- ordered Cs₀.₅Rb₁.₅MgVF₆ (P6₃/mmc): r2SCAN+U density 4.05 g/cm³, energy above competing phases 45 meV/atom
- Al₂PtRhNi₂NaRbSi₂ (Pmm2): r2SCAN+rVV10 bulk modulus 43 GPa
- ordered CdTe₀.₅Se₀.₅ (Pna2₁): HSE06 computed least direct gap 1.50 eV, computed band gap with spin-orbit coupling 1.28 eV, density 5.59 g/cm³, energy above competing phases 9 meV/atom
- Hf₆Ba₈O₁₉ (P4/mmm): r²SCAN density 7.69 g/cm³, energy above competing phases 14 meV/atom, cohesive energy 6.77 eV/atom, states at Fermi level 0.03 per eV per atom